First-principles data

C6H12N2NiO6 (P21) | r2SCAN+U+rVV10 | other spins edge below the valence band top 0.58 eV | other spins edge above the conduction band bottom 1.37 eV
Na3MnCr3Se8 (sodium manganese chromium selenide) (R-3m) | r²SCAN | other spins edge below the valence band top 0.13 eV | other spins edge above the conduction band bottom 1.22 eV
SrCeInCl6 (strontium cerium indium chloride) (P-31c) | r2SCAN+U | other spins edge below the valence band top 0.64 eV | other spins edge above the conduction band bottom 0.83 eV
Sr3US7 (strontium uranium sulfide) (Imm2) | r2SCAN+rVV10 | other spins edge below the valence band top 1.09 eV | other spins edge above the conduction band bottom 0.06 eV
TlGdP2O8 (I-4m2) | r²SCAN | other spins edge below the valence band top 0.01 eV | other spins edge above the conduction band bottom 0.00 eV
Co3(PO4)2·8H2O (C2/m) | r2SCAN+U+rVV10 | other spins edge below the valence band top 0.40 eV | other spins edge above the conduction band bottom 0.37 eV
K2Co(C2O4)2·6H2O (P21/c) | r2SCAN+U+rVV10 | other spins edge below the valence band top 0.10 eV | other spins edge above the conduction band bottom 0.01 eV
Fr2TaBr6 (Fm-3m) | r2SCAN+rVV10 | other spins edge below the valence band top 2.30 eV | other spins edge above the conduction band bottom 0.41 eV
Na6BiF12 (sodium bismuth fluoride) (P-1) | r²SCAN | other spins edge below the valence band top 0.03 eV | other spins edge above the conduction band bottom 0.39 eV
MnP4O12 (Pbcn) | r2SCAN+U | other spins edge below the valence band top 0.04 eV | other spins edge above the conduction band bottom 0.94 eV
CrScAsO6 (P42nm) | r2SCAN+U | other spins edge below the valence band top 0.12 eV | other spins edge above the conduction band bottom 1.91 eV
K2Pa2S5 (potassium protactinium sulfide) (Cmce) | r2SCAN+rVV10 | other spins edge below the valence band top 1.69 eV | other spins edge above the conduction band bottom 0.06 eV
C14H14Cl2CoN4 (P21) | r2SCAN+rVV10 | other spins edge below the valence band top 0.81 eV | other spins edge above the conduction band bottom 1.44 eV
NaMgTiCl6 (sodium magnesium titanium chloride) (C2/c) | r2SCAN+U | other spins edge below the valence band top 1.69 eV | other spins edge above the conduction band bottom 0.65 eV
C13H8CuN4O6 (P-1) | r2SCAN+rVV10 | other spins edge below the valence band top 0.00 eV | other spins edge above the conduction band bottom 0.11 eV
Zn3V2Si4O14 (C2/c) | r2SCAN+U | other spins edge below the valence band top 2.21 eV | other spins edge above the conduction band bottom 0.25 eV
BaFeNpO5 (barium iron neptunium oxide) (C2/c) | r2SCAN+U | other spins edge below the valence band top 0.93 eV | other spins edge above the conduction band bottom 0.48 eV
C24H24CoN6O4 (P-1) | r2SCAN+rVV10 | other spins edge below the valence band top 0.60 eV | other spins edge above the conduction band bottom 0.30 eV
C12H36Cl2MoP4 (I-42m) | r2SCAN+rVV10 | other spins edge below the valence band top 0.18 eV | other spins edge above the conduction band bottom 1.14 eV
CsCuMn2Cl8 (cesium copper manganese chloride) (P-3) | r2SCAN+U+rVV10 | other spins edge below the valence band top 0.48 eV | other spins edge above the conduction band bottom 3.87 eV
LaMoF6 (C2/m) | r2SCAN+U | other spins edge below the valence band top 2.87 eV | other spins edge above the conduction band bottom 0.00 eV
Ba3MnMo2O9 (C2) | r2SCAN+U | other spins edge below the valence band top 0.48 eV | other spins edge above the conduction band bottom 0.75 eV
Ba2CuSn2F14 (C2/c) | r2SCAN+U | other spins edge below the valence band top 0.01 eV | other spins edge above the conduction band bottom 1.32 eV
Na2CeScSe4 (sodium cerium scandium selenide) (P2/m) | r2SCAN+rVV10 | other spins edge below the valence band top 1.50 eV | other spins edge above the conduction band bottom 0.06 eV
CoOs(NH3)6(SCN)6 (P-1) | r2SCAN+rVV10 | other spins edge below the valence band top 0.18 eV | other spins edge above the conduction band bottom 1.68 eV
Gd3Cu3Sb4 (gadolinium copper antimonide) (I-43d) | r²SCAN | other spins edge below the valence band top 0.04 eV | other spins edge above the conduction band bottom 0.08 eV
CrAl18Y9Ca3SiO48 (P1) | r2SCAN+U | other spins edge below the valence band top 0.01 eV | other spins edge above the conduction band bottom 1.14 eV
Rb2PbPuBr8 (rubidium lead plutonium bromide) (P2/m) | r2SCAN+U | other spins edge below the valence band top 0.00 eV | other spins edge above the conduction band bottom 1.26 eV
KPb2PuBr8 (potassium lead plutonium bromide) (P2/m) | r2SCAN+U | other spins edge below the valence band top 0.41 eV | other spins edge above the conduction band bottom 1.13 eV
C2H10CeCl3O3 (P-1) | r2SCAN+rVV10 | other spins edge below the valence band top 2.68 eV | other spins edge above the conduction band bottom 0.87 eV
SnV2P3O12 (C2) | r2SCAN+U | other spins edge below the valence band top 1.30 eV | other spins edge above the conduction band bottom 0.90 eV
KLiPuCl6 (potassium lithium plutonium chloride) (P-31c) | r2SCAN+U | other spins edge below the valence band top 0.49 eV | other spins edge above the conduction band bottom 1.07 eV